## tetragonal LiAsTeO6 in P4_2nm, no. 102, temperature: 300
Boltzmann equation in PET-MAD, on a structure that the potential relaxed and DFT didn't results
mean phonon thermal conductivity κ_ph at 300 K from the Peierls-Boltzmann equation with a learned interatomic potential: 18.36 W/m·K
phonon thermal conductivity in the direction of highest conductivity at 300 K from Boltzmann transport calculations with an ML potential: 20.21 W/m·K
MLIP-BTE phonon thermal conductivity at 300 K, minimised over all directions: 17.44 W/m·K
MLIP-based Boltzmann-transport lattice thermal conductivity anisotropy (highest/lowest direction) at 300 K: 1.16
κ_L,avg (300 K, isotopically pure, BTE, MLIP): 18.65 W/m·K
mode-averaged relative phonon linewidth ⟨Γ/ω⟩ (MLFF + BTE, 300 K): 1.21 %

## rhombohedral NaAgTa2O6 in R3, no. 146
r2SCAN with the gap of HSE06, with independent particles results
optical constant k of the film at 193 nm: 1.14
Re(ñ) of the film at 193 nm: 2.51

## Fe4Ni3 in P-1
r²SCAN results
highest magnetic moment on any atom: 2.93 μB
saturation magnetisation μ_0M_s: 1.97 T
magnitude of the spin polarization at the Fermi level: 60 %
energy of the lowest non-ferromagnetic order relative to the ferromagnetic state: 53 meV per magnetic atom

## tetragonal Ba4SrO4 in I4/m, no. 87, (001) slab
r²SCAN results
surface energy per unit area: 0.24 J m⁻²

## hexagonal thorium disilicide (ThSi2) in P6/mmm, no. 191
r²SCAN results
crystal density: 7.81 g/cm^3
energy relative to the most stable decomposition products: -30 meV atom⁻¹
atomisation energy per atom: 5.72 eV/atom
N(E_F): 0.43 per eV per atom
experiment: density = 7.828 g/cm³ (hexagonal, X-ray)

## triclinic Ta5Nb3O12 in P1, no. 1
r²SCAN results
aa component of the lattice thermal conductivity tensor at 300 K (BTE with r2SCAN force constants): 12.97 W/m·K
lattice thermal conductivity along the b axis at 300 K (BTE, r2SCAN): 13.14 W/m·K
c-axis lattice thermal conductivity at 300 K from the Boltzmann transport equation with r2SCAN: 14.21 W/m·K
Λ at κ_cum/κ_L = 0.5 (r2SCAN phonon BTE, 300 K): 149.1 nm
isotope-pure κ_ph at T = 300 K, averaged over directions (BTE, r2SCAN): 13.37 W/m·K
relative weight of four-phonon processes in the scattering of heat-conducting phonons at 300 K (r2SCAN Boltzmann transport): 1.6 %

## MoRuSi in Pnma
r²SCAN results
mean atomic volume: 13.9 Å3/atom

## rhombohedral LuCu6Ta7O22 in R-3, no. 148, (10-11) slab
r2SCAN+U results
surface energy per unit area: 1.17 J m⁻²